HSE06 predicts that C at an interstitial site (C_i) in C40 MoSi2 (remark: this charge state isn't settled) has a nearest-neighbour distance d_NN of C (neighbour: Si), charge +2 of 1.75 Å, a nearest-neighbour distance d_NN of C (neighbour: Si), charge 0 of 1.73 Å and a nearest-neighbour distance d_NN of C (neighbour: Si), charge -2 of 1.79 Å.

HSE06 on r²SCAN geometries gives Ge (space group No. 227) (in tension along [211], other stresses relaxed) (remark: the same calculation in r2SCAN missed its lab check) an ideal tensile strength estimated at the r2SCAN peak strain of 15.3 GPa.

LDA on r²SCAN geometries gives glide on (111) with slip vector 1/6[11-2] in ZnTe (space group No. 216) (in the glide set, under 2% tensile biaxial strain in the plane) (remark: not checked against measurements) a γ_us (normal relaxation only) of 659 mJ/m² and a generalized stacking fault energy (GSFE) at the end of the slip path, relaxed only normal to the fault plane of 34.7 mJ/m².

CCSD(T)//ωB97X-D3(BJ) gives dissociative electron attachment to gas-phase PbOF2 yielding F⁻ and PbOF (remark: not checked against measurements) an E_th (thermochemical, 0 K) of -0.96 eV.

CCSD(T)//ωB97X-D3(BJ) gives the gas-phase oxidative addition Rh(CH2CHCH2)(CO) + SiH2Cl2 → RhH(CH2CHCH2)(SiHCl2)(CO) (remark: the same calculation in ωB97M-V missed its lab check on transition metals' reaction enthalpies; the bond is only partly broken in the product) a heat of reaction ΔH at 298 K of -157.7 kJ/mol.

RPBE on r²SCAN+rVV10 geometries gives a shorted capacitor of polar (Pca21) HfO2 (001) between CoAl(110) electrodes (8 cation planes thick, CsCl-type CoAl strained to fit the film, abrupt single-domain model, polarization counted from cubic fluorite) (remark: the same calculation in r2SCAN+rVV10 missed its lab check; the electrode is strained by up to 7.3%; includes any change in the interface's bonding) a Δφ_Bn on switching P from pointing toward the electrode to pointing away from it of -0.87 eV.

ωB97M-V//ωB97X-D3(BJ) predicts that the gas-phase dissociation SiF2I2⁻ → SiF2I⁻ + I (remark: not checked against measurements) has an E_diss at 0 K of 1.50 eV.

r²SCAN+rVV10 predicts that tetrakis(dimethylamido)hafnium adsorbed on a full inhibitor layer of acetic acid (bound by AcOH + OH* → C2H3O2* + H2O; 3.4 per nm²) on amorphous SiO2 film surface with an areal OH density of 4.1/nm² (1.45 nm² cell) (remark: one patch of a glass that a learned potential made; the slab has a lower form) has a shortest Hf–O distance between the molecule and an inhibitor (Hf in the molecule, O in the inhibitor) of 2.35 Å, a precursor Hf height above the top non-hydrogen atom of the undisturbed layer of 0.1 Å and a net QTAIM (Bader) charge of the adsorbed species of 0.06 e.